compound & space group & system & method & remark & result & experiment \\
\hline
SrZnGa$_2$ & Cmcm, orthorhombic & (001) slab, 13.4 Å film & rev-vdW-DF2 & - & DOS near E$_F$ (about ±0.2 eV) 0.460 states/eV per atom & - \\
Ca$_2$MgPd$_2$ & Immm, orthorhombic & (100) slab, 6.5 Å film & DFT (r2SCAN) & - & electron work function 3.44 eV & - \\
La$_2$Co$_2$Si & R$\bar{3}$m, rhombohedral & neutral Si vacancy, 35-atom cell & hybrid DFT (HSE06) & - & DOS near E$_F$ (about ±0.4 eV) 0.745 states/eV per atom & - \\
ScRhIn$_5$ & P4/mmm, tetragonal & - & rMS-RPBEl & - & DOS near E$_F$ (about ±0.4 eV) 0.341 states/eV per atom & - \\
Fe$_3$PtNi$_2$ & P4/mmm, tetragonal & (110) slab, 5.5 Å film & DFT-LDA & - & magnetic moment per atom 1.79 μB/atom & - \\
IrRh$_2$ & I4$_1$/amd, tetragonal & - & DFT (PBEsol) & - & volume per atom 13.7 Å3/atom & - \\
Ba$_6$Ni$_5$O$_{15}$ & R32, rhombohedral & - & M06-SX & - & calculated largest gap near E$_F$ 3.174 eV; calculated energy gap between occupied and unoccupied states 3.174 eV; highest spin moment of any atom 1.737 μB & - \\
CaCdI$_4$ & C2/m, monoclinic & - & r2SCAN+D3(BJ)+SOC & - & direction-averaged hole mass m$_h$ (harmonic mean) 0.691 m_e & - \\
Cd$_5$HgTe$_6$ & C2, monoclinic & (100) slab, 20.7 Å film & DFT (PBEsol) & - & ionization energy 5.10 eV & - \\
MnFe2Al & I4/mmm & Cd substituting for Mn, 1 in 8 & DFT (PBEsol) & - & a 3.989 Å; c-axis lattice parameter 5.636 Å; mean distance between the dopant and its 8 nearest neighbours 2.528 Å; relative change in volume per atom 2.345 % & - \\
BaMgSiS$_4$ & P2$_1$/m, monoclinic & substitutional Al impurity at the Mg site, 1 in 4 & TASK & - & net magnetic moment of the simulation cell (spin only) 1 μB; highest spin moment of any atom 0.290 μB & - \\
orthorhombic Cu$_2$ZnSiSe$_4$ & - & - & evGW0@r2SCAN & - & calculated largest gap near E$_F$ 1.243 eV; calculated energy gap between occupied and unoccupied states 1.243 eV & band gap 2.2 eV (wurtz-stannite, indirect, E parallel to c, extrapolated to 0 K) \\
PdTl$_2$F$_6$ & P$\bar{3}$m1, trigonal & (10$\bar{1}$1) slab, 10.4 Å film & r2SCAN+SOC & - & specific surface energy 0.18 J/m² & - \\
Y$_2$SnN & R$\bar{3}$m, rhombohedral & (11$\bar{2}$0) slab, 5.2 Å film & DFT-LDA & - & DOS near E$_F$ (about ±0.2 eV) 0.954 states/eV per atom & - \\
Rb2K2AuBr2Cl & P2/m & - & HLE17 & - & conduction-band effective mass 0.87 m_e & - \\
alpha-cristobalite SiO$_2$ & P4$_1$2$_1$2, tetragonal & substitutional Zn impurity at the Si site, 1 in 8 & DFT (PBEsol) & - & substitutional energy 9.30 eV & - \\
Th$_2$Al$_2$C$_3$ & Pnnm, orthorhombic & (010) slab, 11.5 Å film & DFT (r2SCAN) & - & average nearest-neighbour interatomic distance 2.147 Å; slab thickness between the outermost nuclei 9.318 Å; closest atom–atom distance 1.937 Å & - \\
HfTi$_2$Ge$_2$ & P4/mbm, tetragonal & - & DFT (r2SCAN) & - & a 6.987 Å; c-axis lattice parameter 3.459 Å & - \\
CsGaSe2 & C2/c & Cl substituting for Se, 1 in 16 & DFT (PBEsol) & - & substitutional energy 0.28 eV & - \\
Sn$_4$Sb$_3$Te & Cmmm, orthorhombic & substitutional I impurity at the Te site, 1 in 4 & DFT (r2SCAN) & - & DOS near E$_F$ (about ±0.4 eV) 0.450 states/eV per atom & - \\
AgAlSnSe$_4$ & Imma, orthorhombic & substitutional Hg impurity at the Al site, 1 in 4 & DFT (r2SCAN) & - & a 7.743 Å; cell parameter along the b axis 7.946 Å; c-axis lattice parameter 11.21 Å; mean distance between the dopant and its 6 nearest neighbours 2.804 Å; relative change in volume per atom 2.100 % & - \\
cubic RbK₂IrH₆ & No. 225 & strontium substituting for rubidium (SrRb), 1 in 4 & DD-RSH-CAM & doubtful: differences from other cells or methods may come from unequal k-meshes, smearings or other settings & calculated largest gap near E$_F$ 4.178 eV; net magnetic moment of the simulation cell (spin only) 0.000 μB; highest spin moment of any atom 0.000 μB & - \\
Pb$_4$SnZnTe$_6$ & P1, triclinic & - & hybrid DFT (HSE06) & - & calculated largest gap near E$_F$ 0.596 eV; calculated energy gap between occupied and unoccupied states 0.596 eV & - \\
SrBeAsH & P3m1, trigonal & - & DFT (PBEsol) & - & incompressibility 63 GPa & - \\